r2SCAN+rVV10 run on body-centered cubic Mo(110)/double perovskite Ca3WO6(010) interface finished: shortest interfacial contact distance = 2.12 angstrom, potential step due to the interface dipole = 1.46 eV
r2SCAN+rVV10 run on P63/mmc Zn(0001) on R-3m KLaTe2(0001) finished: shortest interfacial contact distance = 3.17 angstrom, potential step due to the interface dipole = 1.57 eV